formula, space group, system, method, remark, surface energy per unit area [J m⁻²]
Cu16Hg7IrSi8Te24S8, Cm, (110) surface, r2SCAN+rVV10, may be polar, 0.46
kesterite-type Cu2ZnGeTe4(114) surface, -, -, r2SCAN+rVV10, -, 0.58
triclinic ordered Hf1.875Zr0.125CN(001) surface, P1, -, DFT-r2SCAN, -, 2.50
tetragonal Al1 Co1 Fe6(001) surface, P4/mmm, -, DFT-r2SCAN, -, 2.26
trigonal Ge1 Si1 Ta1(10-11) surface, P3_212, -, DFT-r2SCAN, -, 1.82
MgCoAl4, Pmma, "(011) surface, no spin", DFT-r2SCAN, -, 1.30
orthorhombic Nb2 Ni4 O9(100) surface, Pbcn, -, DFT-r2SCAN, -, 1.16
orthorhombic Hf3 Re1(011) surface, Immm, -, DFT-r2SCAN, -, 2.15
L12 PrSn3(221) surface, -, -, DFT (LDA), -, 0.71